Calculated properties

DFT-HSE06 predicts that KCuH₃ in I4/mcm ([110] axis strained by +2.4%, remaining dimensions unchanged) has a calculated band gap of 0.00 eV.